First-principles data

When bulk ZnO (phase not stated) is measured, the band gap is 3.35 eV (bulk, listed as optical band gap). When the zinc oxide (11-20) surface [#160] (t_film = 4.8 Å) is calculated with r²SCAN+D3(BJ)-ATM, the calculated energy band gap is 1.96 eV.
We ran r2SCAN on the (110) surface of Ti2WRh [P4/mmm] (6.6 Å film) and found that its average nearest-neighbor distance ⟨d_NN⟩ is 2.643 angstrom, its slab thickness between the outermost nuclei is 4.365 angstrom and its minimum interatomic distance is 2.585 angstrom.
We ran AM05 on the PdZn5 (010) surface [#65] (t_film = 11.5 Å) (remark: doubtful: it includes the strain energy of another functional's geometry) and found that its E_surf is 1.83 J m-2.
We ran rMS-RPBEl on the Al2CS (110) surface [#122] (t_film = 8.9 Å) (remark: doubtful: it includes the strain energy of another functional's geometry) and found that its E_surf is 1.46 J m-2.
We ran HSE06 on a neutral As-on-Ga antisite (As_Ga) (site 1 of 6) in As5Ga6InP2 [#8] (28 atoms per supercell, pure elements as reference) (remark: doubtful: it includes the strain energy of another functional's geometry) and found that its energy of formation is 2.66 eV.
We ran rVV10 on an atomically thin sheet of sodium hexachloropalladate(IV) [#148] (1-layer-thick film) and found that its VBM depth below vacuum is 7.94 eV.
We ran PBEsol on the (100) surface of SrCaAg [I4mm] (9.5 Å film) and found that its workfunction is 3.08 eV.
When Ir2RhVY2 [#12] is calculated with HSE06, the mean density of states in a window of roughly ±0.4 eV centred on E_F is 0.359 states/eV per atom.
When the AlAu2Sc (110) surface [#225] (t_film = 4.6 Å) is calculated with r2SCAN, the workfunction is 4.08 eV.
When a neutral Cu vacancy (V_Cu) in rhombohedral perovskite CuLaO3 (40-atom supercell) is calculated with HLE17, the mean density of states in a window of roughly ±0.4 eV centred on E_F is 0.259 states/eV per atom.
We ran HSE12 on the neutral N interstitial (N_i) in CuPd3Pt2 [#123] (54-atom supercell) and found that its mean density of states in a window of roughly ±0.4 eV centred on E_F is 0.660 states/eV per atom.
When Al2BaPt2 [#139] is calculated with r2SCAN, the mean density of states in a window of roughly ±0.2 eV centred on E_F is 0.418 states/eV per atom.
We ran PET-OMat-S+D3(BJ) (machine-learned potential) on a neutral Sn vacancy (V_Sn) in a sheet of Cl6Cu2Sn (36 atoms per supercell, pure elements as reference) and found that its energy of formation is 2.87 eV.
When the (100) surface of FeCo4Ni8 [C2/m] (7.8 Å film) is calculated with AM05, the workfunction is 3.91 eV.
When the (001) surface of Au3In2Bi2 [C2/m] (17.2 Å film) is calculated with r2SCAN, the workfunction is 3.98 eV.
When a Sn-for-As substitution (Sn_As) (site 1 of 2) in ordered In0.5Al0.5P0.25As0.75 [#38] (site fraction 1/12) is calculated with DD-RSH-CAM, the calculated largest eigenvalue gap in the neighborhood of the Fermi level is 0.552 eV and the calculated HOMO-LUMO energy gap ΔE_HL is 0.000 eV.
When a neutral Ni vacancy (V_Ni) in NiRh2Ti [#123] (32-atom supercell) is calculated with HSE06, the mean density of states in a window of roughly ±0.4 eV centred on E_F is 0.650 states/eV per atom.
When the ordered Hg0.4Zn0.6S0.4Te0.6 (010) surface [#44] (t_film = 8.5 Å) is calculated with PBEsol, the E_surf is 0.24 J m-2.
We ran HSE06 on a neutral Ta vacancy (V_Ta) (site 2 of 2) in NaO9Sr2Ta3 [#164] (30 atoms per supercell, pure elements as reference) (remark: doubtful: it includes the strain energy of another functional's geometry) and found that its energy of formation is 5.31 eV.
When the ordered TaW0.5Mo0.5 (110) surface [#123] (t_film = 9.1 Å) is calculated with LDA (remark: doubtful: it includes the strain energy of another functional's geometry), the E_surf is 3.17 J m-2.
We ran WC on Bi substituting for Te (site 1 of 2) in InSbTe2 [R3m] (1 in 14) (remark: doubtful: it includes the strain energy of another functional's geometry) and found that its ΔE_sub is 0.37 eV.
We ran HISS on a (010) slab of InPt5 (thickness: approx. 12 Å) and found that its calculated energy band gap is 0.00 eV.
We ran WC on the potassium astatide (001) surface [#225] (t_film = 14.4 Å) (remark: doubtful: it includes the strain energy of another functional's geometry) and found that its E_surf is 0.08 J m-2.
When Ba2Br3ClH2 [#6] is calculated with r2SCAN (remark: doubtful), the CBM effective mass is 0.57 mₑ.